crystal  symmetry  theory  remark  result
Cs3LaPm2S6  C2/m  r2SCAN+rVV10  -  EFG Vzz (La) 6.52 ×10²¹ V/m²; electric field gradient asymmetry η at the lanthanum nucleus 0.02; magnitude of e²qQ/h at the La site 32.5 MHz; highest ν_NQR(La) 6.96 MHz
RbCuCl3  C2/c  r2SCAN+rVV10  -  C46 -0.6 GPa
ScMnRhPd  F-43m  r2SCAN  -  palladium 4d occupation number per atom 9.3; occupied Pd 4d band centre relative to EF -3.88 eV
KH  Fm-3m  r2SCAN  -  density-of-states mass of conduction electrons 1.4 m₀; effective DOS Nc (T = 300 K) 4.3e+19 cm⁻³; energy separation between the two lowest conduction bands 3.53 eV; mh* 1.7 m₀; valence-band density-of-states effective mass 8.2 m₀; NV (300 K) 5.8e+20 cm⁻³
RhV2Te6  C2/m  r2SCAN+rVV10  -  total magnetic moment per atom 0.00 Bohr magnetons per atom
KLiInAs2  C2/m  r2SCAN+rVV10  -  EFG Vzz (K) 2.13 ×10²¹ V/m²; electric field gradient asymmetry η at the potassium nucleus 0.31; magnitude of e²qQ/h at the K site 3.10 MHz; highest ν_NQR(K) 1.58 MHz; EFG Vzz (Li) -0.119 ×10²¹ V/m²; electric field gradient asymmetry η at the lithium nucleus 0.54
Cs3La2PuTe6  C2/m  r2SCAN+rVV10  -  hull distance 0.0 meV/atom; atomisation energy per atom 4.12 eV/atom; volumetric mass density 5.53 g/cm3; ΔEf with SOC -1.649 eV/atom
Mg4In3  Immm  r2SCAN  -  mean Bader effective charge QB of Mg 1.34 e; mean Bader effective charge QB of In -1.78 e
Rb2KCaF5  P4/mmm  r2SCAN  -  first-neighbor distance r(Ca–F) 2.17 Å; first-neighbor distance r(K–F) 2.55 Å; first-neighbor distance r(Rb–F) 2.71 Å
Rb3DyHo2O6  C2/m  HSE06  4f levels left out  calculated minimum direct band gap 5.19 eV
AgBi5S8  F-43m  r2SCAN+rVV10  -  density-of-states mass of conduction electrons 1.5 m₀; effective DOS Nc (T = 300 K) 4.7e+19 cm⁻³; energy separation between the two lowest conduction bands 0.33 eV; mh* 3.1 m₀; valence-band density-of-states effective mass 10 m₀; NV (300 K) 8.3e+20 cm⁻³
VOBr  Pmmn  r2SCAN+U+rVV10  -  average Bader volume of V 8.8 Å³; average Bader volume of O 12.2 Å³; average Bader volume of Br 33.0 Å³
Y2RhCuGa4  Amm2  r2SCAN  -  450 nm reflectance 47 %; 550 nm reflectance 52 %; 633 nm reflectance 56 %; 650 nm reflectance 56 %
CuHgPO4  C2/m  r2SCAN  -  total magnetic moment per atom 0.00 Bohr magnetons per atom
La2Hf2O5S2  I4/mmm  r2SCAN shifted to the HSE06 gap  -  refractive index n (λ → ∞) 2.18; high-frequency relative permittivity 4.75; index of refraction n for 589 nm light 2.25; birefringence Δn at long wavelengths 0.014; birefringence (λ = 589 nm) 0.022; Abbe value 24
Ca3Ga4  Immm  r2SCAN  -  resistivity × MFP, worst axis 44.4 ×10⁻¹⁶ Ω m²
K2VCl6  Pnnm  r2SCAN+U+rVV10 shifted to the HSE06 gap  -  refractive index along the a axis at 589 nm 2.09; refractive index for 589 nm light polarised parallel to the b-axis 2.05; refractive index along the c axis at 589 nm 1.97
TbMn6Ge6  P6/mmm  r2SCAN  -  DOS(EF) 0.26 per eV per atom
LaCo2GeB  I4mm  r2SCAN  -  450 nm reflectance 46 %; 550 nm reflectance 41 %; 633 nm reflectance 50 %; 650 nm reflectance 51 %
Tl2OsBr4F2  C2/m  r2SCAN+rVV10  -  effective mass mn* for electrons 23° away from [101] 7.2 m₀; effective electron mass in the b direction 10 m₀; effective mass mn* for electrons 14° away from [10−1] 41 m₀
CsAsO3  P21/c  r2SCAN  -  hole mass 3° off the a-axis 13 m₀; b-axis hole effective mass 34 m₀
Y2Ru3Ge  R-3m  r2SCAN  -  real part of the dielectric function at 633 nm -8.0; ε2 at 633 nm 20
TlBiSe2  R-3m  GW (G₀W₀@r2SCAN)  -  calculated minimum direct band gap 0.61 eV; quasiparticle residue at the top of the valence band 0.76; quasi-particle pole strength at the conduction band bottom 0.77
K3U2ZrO9  P3m1  r2SCAN+U  -  average Bader volume of K 17.7 Å³; average Bader volume of U 14.6 Å³; average Bader volume of Zr 10.2 Å³; average Bader volume of O 15.0 Å³
monoclinic BaIrO3  C2/m  r2SCAN  -  unscreened plasma energy of the conduction electrons 0.47 eV; minimum unscreened plasma energy over polarizations 0.33 eV; solar-weighted absorptance of an optically thick sample 74 %; visible light transmittance of a 10 nm film 86 %; hyperbolic bandwidth 0.39 eV; ⟨ε2^inter⟩ (800–2500 nm) 11
RbCuFe2Br8  C2/m  r2SCAN+U+rVV10  -  density-of-states mass of conduction electrons 6.2 m₀; effective DOS Nc (T = 300 K) 3.9e+20 cm⁻³; ΔE to next CB (same spin) 0.03 eV; mh* 12 m₀; valence-band density-of-states effective mass 7.8 m₀; NV (300 K) 5.5e+20 cm⁻³
Na2PuGeTe4  P2/m  r2SCAN+rVV10  -  average electron effective mass 7.80 m₀
Y8AsP4S3  R-3m  r2SCAN  -  ε″ (interband, 0.5 eV) 2.6; ε″ (interband, 0.75 eV) 0.87; ε″ (interband, 1 eV) 0.66; ε″ (interband, 1.25 eV) 0.64; ε″ (interband, 1.5 eV) 0.56; ε″ (interband, 2 eV) 2.0
Hf2Cr4Zn3C3  C2/c  r2SCAN  -  density of states at the Fermi level with spin-orbit coupling 0.40 per eV per atom; binding energy per atom relative to free atoms (SOC included) 4.77 eV/atom
Sr2CeYCu2RuO10  I4mm  r2SCAN+U  -  mean Bader effective charge QB of Sr 1.65 e; mean Bader effective charge QB of Ce 2.36 e; mean Bader effective charge QB of Y 2.25 e; mean Bader effective charge QB of Cu 1.14 e; mean Bader effective charge QB of Ru 2.15 e; mean Bader effective charge QB of O -1.23 e
CaCu3Ge4O12  Im-3  r2SCAN  -  mean Bader effective charge QB of Ca 1.60 e; mean Bader effective charge QB of Cu 1.22 e; mean Bader effective charge QB of Ge 2.56 e; mean Bader effective charge QB of O -1.29 e
C10H12O14Y2  P-1  r2SCAN+rVV10 shifted to the HSE06 gap  -  refractive index n (λ → ∞) 1.64; high-frequency relative permittivity 2.69; index of refraction n for 589 nm light 1.66; birefringence Δn at long wavelengths 0.107; birefringence (λ = 589 nm) 0.115; Abbe value 57